DFT results

[PBEsol] Li5Ir6Al [Immm]: lowest zone-center optical phonon frequency (negative if imaginary) = -46.95 cm^-1